Simulation summary

r²SCAN run on β-Si3N4 [P63/m], C on Si's site next to Mg on Si's site, charge 0, C1 symmetry, local vibrational mode: the 3rd highest of 4 found about its light atoms, mostly of atoms other than the defect's C, in a phonon gap (remark: further local modes may be missing) finished: squared amplitude of the normalised mass-weighted eigenvector on one N atom at a distance of 1.42 Å from the defect C = 0.03
r²SCAN run on 4H-SiC [P63mc], C–O complex (C_Si–O_i), 4H polytype, charge 0, C1 symmetry, local vibrational mode: the 4th highest of 6, mostly of atoms other than the defect's O and C, in a phonon gap finished: fraction of the mode's kinetic energy on one C atom 1.69 Å from the defect C atom = 0.31, fraction of the mode's kinetic energy on one C atom 1.70 Å from the defect C atom = 0.26, mode kinetic energy fraction on the defect C = 0.09